With PBE, we obtain for Rb2TaNbO6 (P4/mmm, No. 123) an average volume per atom of 13.5 Å³/atom. Calculations on CsCl-type MgSc with PBE yield an electronic density of states near the Fermi level (within about 0.2 eV) of 1.226 states/eV per atom and a mean carrier speed at the Fermi energy of 3.116 10⁵ m/s.